Calculations on Cd₃CoO₄ (No. 221) with DFT (PBEsol) (remark: not the ground state; doubtful: the cell and its end members may not have kept one structure) yield a formation energy referenced to the Fm-3m phases of CdO and CoO of 132.0 meV atom⁻¹.